Calculated properties

Mn₂GeBr₆ [#12] by HISS => electron effective mass 0.59 m_e